With ωB97M-V//ωB97X-D3(BJ), we obtain for the abstraction reaction Ta(CH3)3Cl2 + SiCl3 → Ta(CH3)3Cl + SiCl4 in the gas phase (remark: this method missed its lab check on transition metals' reaction enthalpies; strong spin-orbit coupling is left out) a reaction enthalpy at 298 K of -46.5 kJ/mol, a Gibbs energy of reaction at 100 °C and 1 bar of -50.2 kJ/mol, a Gibbs energy of reaction at 200 °C and 1 bar of -51.9 kJ/mol, a Gibbs energy of reaction at 300 °C and 1 bar of -53.8 kJ/mol and a Gibbs energy of reaction at 400 °C and 1 bar of -55.8 kJ/mol.

Calculations on the gas-phase oxidative addition Rh(EtCp)(CO) + CH4 → RhH(EtCp)(CH3)(CO) with r2SCAN-D4//ωB97X-D3(BJ) (remark: the same calculation in ωB97M-V missed its lab check on transition metals' reaction enthalpies) yield a reaction enthalpy at 298 K of -88.0 kJ/mol.

Calculations on the gas-phase formation of Mo(SiCl3)Cl3 and SiCl4 from MoCl4 and Si2Cl6 by silylation with PW6B95-D3(BJ)//ωB97X-D3(BJ) (remark: not checked against measurements) yield a reaction enthalpy at 298 K of -16.9 kJ/mol.

Calculations on the gas-phase abstraction Mo((CH3)3CN)2(N(CH3)2)2 + OH → Mo(CH3C(CH2)(CH3)N)((CH3)3CN)(N(CH3)2)2 + H2O with ωB97M-V//ωB97X-D3(BJ) (remark: this method missed its lab check on transition metals' reaction enthalpies; a species has a lower, rearranged form) yield a reaction enthalpy at 298 K of -59.5 kJ/mol, a Gibbs energy of reaction at 100 °C and 1 bar of -66.7 kJ/mol, a Gibbs energy of reaction at 200 °C and 1 bar of -68.9 kJ/mol, a Gibbs energy of reaction at 300 °C and 1 bar of -71.1 kJ/mol and a Gibbs energy of reaction at 400 °C and 1 bar of -73.4 kJ/mol.

With r2SCAN-D4//ωB97X-D3(BJ), we obtain for the reaction of WO2(NH2)Cl with NH3 to form WO2(NH2)2 and HCl in the gas phase (remark: the same calculation in ωB97M-V missed its lab check on transition metals' reaction enthalpies) a reaction enthalpy at 298 K of 57.4 kJ/mol.

With ωB97M-V//ωB97X-D3(BJ), we obtain for the reaction of SiBr3OCH3 with CH3OH to form SiBr2(OCH3)2 and HBr in the gas phase a reaction enthalpy at 298 K of -36.4 kJ/mol, a Gibbs energy of reaction at 100 °C and 1 bar of -26.7 kJ/mol, a Gibbs energy of reaction at 200 °C and 1 bar of -23.9 kJ/mol, a Gibbs energy of reaction at 300 °C and 1 bar of -21.1 kJ/mol and a Gibbs energy of reaction at 400 °C and 1 bar of -18.4 kJ/mol.

Calculations on the gas-phase reaction Hf(CH3O)3Cp + SiH(OSiH3)3 → HfH(CH3O)2Cp + Si(OCH3)(OSiH3)3 (second reactant: a molecular model of a hydride; surface modeled: silica) with PBE0-D3(BJ)//ωB97X-D3(BJ) (remark: not checked against measurements) yield a reaction enthalpy at 298 K of 32.3 kJ/mol.

With r2SCAN-D4//ωB97X-D3(BJ), we obtain for the gas-phase reaction of Mo(N(CH3)2)4 with CH3 to form Mo(CH3NCH2)(N(CH3)2)3 and CH4 (remark: the same calculation in ωB97M-V missed its lab check on transition metals' reaction enthalpies) a reaction enthalpy at 298 K of -152.6 kJ/mol.

Calculations on the gas-phase ligand exchange CoCl2 + Al(N(CH3)2)3 → Co(N(CH3)2)Cl + Al(N(CH3)2)2Cl with ωB97M-V//ωB97X-D3(BJ) (remark: not checked against measurements) yield a reaction enthalpy at 298 K of 6.5 kJ/mol, a Gibbs energy of reaction at 100 °C and 1 bar of -10.7 kJ/mol, a Gibbs energy of reaction at 200 °C and 1 bar of -15.3 kJ/mol, a Gibbs energy of reaction at 300 °C and 1 bar of -19.8 kJ/mol and a Gibbs energy of reaction at 400 °C and 1 bar of -24.3 kJ/mol.

With r2SCAN-D4//ωB97X-D3(BJ), we obtain for the reaction of Pt(CH2CHCH2)2 with HBr to form Pt(CH2CHCH2)Br and CH3CHCH2 in the gas phase (remark: the same calculation in ωB97M-V missed its lab check on transition metals' reaction enthalpies) a reaction enthalpy at 298 K of -40.7 kJ/mol.

Calculations on the reaction of B(CH3)3 with CH3CH2OH to form B(CH3)2(OCH2CH3) and CH4 in the gas phase with r2SCAN-D4//ωB97X-D3(BJ) yield a reaction enthalpy at 298 K of -144.9 kJ/mol.

Calculations on the gas-phase silylation Ir(hfac)(CO)2 + SiH4 → Ir(SiH3)(CO)2 + Hhfac (Hhfac: hexafluoroacetylacetone (enol), hfac: hexafluoroacetylacetonate) with r2SCAN-D4//ωB97X-D3(BJ) (remark: not checked against measurements) yield a reaction enthalpy at 298 K of 137.7 kJ/mol.